amorphous indium gallium zinc oxide with an atomic ratio of In:Ga:Zn = 1:4:1, Ga atom (bonded to 4 O; 3.18 Å from the defect) at an O vacancy holding one H (charge +1; as H on metal; the missing O was bonded to 1 In and 3 Ga; nearest metals Ga at 1.9 Å, Ga at 2.1 Å, Ga at 2.5 Å, In at 2.5 Å and Ga at 3.2 Å) | DFT-r2SCAN (remark: such values missed their lab check; a learned potential made the glass) | nuclear quadrupole coupling constant C_Q of ⁷¹Ga: 15.6 MHz | asymmetry parameter of the nuclear quadrupole interaction: 0.71
amorphous Ga-Zn mixed oxide with a molar Ga-to-Zn ratio of 5:1, Ga atom (bonded to 5 O; to 4 O without the defect; 2.72 Å from the defect) at interstitial H (charge -1; as a hydroxyl; nearest metals Ga at 2.3 Å, Ga at 2.4 Å, Ga at 2.6 Å, Ga at 2.7 Å and Zn at 3.1 Å) | HSE06 on r2SCAN geometries (remark: such values missed their lab check; a learned potential made the glass; metals trap two of the electrons) | nuclear quadrupole coupling constant C_Q of ⁷¹Ga: -14.6 MHz
amorphous Ga-Zn mixed oxide with a molar Ga-to-Zn ratio of 1:1, Ga atom (bonded to 4 O; to 5 O without the defect; 3.20 Å from the defect) at interstitial H (charge -1; as H on metal; nearest metals Zn at 1.6 Å, Zn at 1.8 Å, Ga at 3.1 Å, Ga at 3.2 Å and Zn at 3.3 Å) | LAK on r2SCAN geometries (remark: such values missed their lab check; a learned potential made the glass; usually not the lowest form at this charge) | nuclear quadrupole coupling constant C_Q of ⁷¹Ga: 35.3 MHz
amorphous In-Ga mixed oxide with a molar In-to-Ga ratio of 1:5, Ga atom (bonded to 4 O; 2.85 Å from the defect) at interstitial H (charge -1; as a hydroxyl; nearest metals Ga at 2.4 Å, Ga at 2.5 Å, Ga at 2.5 Å, Ga at 2.7 Å and Ga at 2.8 Å) | HSE06 on r2SCAN geometries (remark: such values missed their lab check; a learned potential made the glass; metals trap two of the electrons, and in HSE06 such forms are almost never as stable as charge +1) | nuclear quadrupole coupling constant C_Q of ⁷¹Ga: 13.1 MHz
amorphous indium gallium zinc oxide with an atomic ratio of In:Ga:Zn = 3:2:1, Ga atom (bonded to 5 O at 1.91 to 2.01 Å), defect-free, melt-quenched sample 5 | DFT-r2SCAN (remark: such values missed their lab check; a learned potential made the glass) | nuclear quadrupole coupling constant C_Q of ⁷¹Ga: 18.3 MHz | asymmetry parameter of the nuclear quadrupole interaction: 0.65
amorphous indium gallium zinc oxide with an atomic ratio of In:Ga:Zn = 1:3:6, Ga atom (with a share of the trapped electrons; neighbours O at 1.89, 1.90 and 2.04 Å; nearest metal Zn at 2.61 Å; 1.52 Å from the defect) at an O vacancy (charge 0; the missing O was bonded to 2 Ga and 2 Zn; nearest metals Ga at 1.5 Å, Zn at 1.6 Å, Zn at 2.3 Å, Ga at 2.7 Å and Ga at 3.5 Å) | LAK on r2SCAN geometries (remark: such values missed their lab check; a learned potential made the glass) | nuclear quadrupole coupling constant C_Q of ⁷¹Ga: 23.8 MHz | asymmetry parameter of the nuclear quadrupole interaction: 0.72
amorphous Ga-Zn oxide (Ga:Zn = 1:2), Ga atom (bonded to 4 O at 1.86 to 1.89 Å), defect-free, quenched sample 3 | DFT-r2SCAN (remark: such values missed their lab check; a learned potential made the glass) | nuclear quadrupole coupling constant C_Q of ⁷¹Ga: -3.9 MHz | asymmetry parameter of the nuclear quadrupole interaction: 0.16
amorphous In-Ga mixed oxide with a molar In-to-Ga ratio of 2:1, Ga atom (bonded to 6 O at 1.90 to 2.03 Å), defect-free, melt-quenched sample 3 | HSE06 on r2SCAN geometries (remark: such values missed their lab check; a learned potential made the glass) | nuclear quadrupole coupling constant C_Q of ⁷¹Ga: -10.8 MHz
amorphous In-Ga-Zn oxide (In:Ga:Zn = 1:2:1), Ga atom (bonded to 4 O; 2.89 Å from the defect) at interstitial H (charge +1; as a hydroxyl; nearest metals Ga at 2.4 Å, Ga at 2.8 Å, Ga at 2.8 Å, Zn at 2.8 Å and Ga at 2.9 Å) | HSE06 on r2SCAN geometries (remark: such values missed their lab check; a learned potential made the glass; includes a lasting rearrangement of the glass; the sign means little, as η is near 1) | nuclear quadrupole coupling constant C_Q of ⁷¹Ga: -23.5 MHz
amorphous In-Ga-Zn oxide (In:Ga:Zn = 1:3:2), Ga atom (bonded to 5 O; 2.68 Å from the defect) at interstitial H (charge -1; as a hydroxyl; nearest metals Ga at 2.5 Å, Zn at 2.5 Å, Zn at 2.6 Å, Ga at 2.7 Å and In at 2.9 Å) | DFT-r2SCAN (remark: such values missed their lab check; a learned potential made the glass; metals trap two of the electrons, and in HSE06 such forms are almost never as stable as charge +1; includes a lasting rearrangement of the glass) | nuclear quadrupole coupling constant C_Q of ⁷¹Ga: 15.6 MHz | asymmetry parameter of the nuclear quadrupole interaction: 0.54
amorphous indium gallium zinc oxide with an atomic ratio of In:Ga:Zn = 2:3:1, Ga atom (bonded to 5 O at 1.83 to 2.06 Å), defect-free, melt-quenched sample 6 | DFT-r2SCAN (remark: such values missed their lab check; a learned potential made the glass) | nuclear quadrupole coupling constant C_Q of ⁷¹Ga: -7.0 MHz | asymmetry parameter of the nuclear quadrupole interaction: 0.78
amorphous Ga2O3, Ga atom (bonded to 5 O; 3.83 Å from the defect) at an O vacancy (charge 0; the missing O was bonded to 3 Ga; nearest metals Ga at 1.4 Å, Ga at 1.8 Å, Ga at 2.2 Å, Ga at 2.8 Å and Ga at 3.0 Å) | DFT-r2SCAN (remark: such values missed their lab check; a learned potential made the glass; the sign means little, as η is near 1) | nuclear quadrupole coupling constant C_Q of ⁷¹Ga: 22.4 MHz | asymmetry parameter of the nuclear quadrupole interaction: 0.97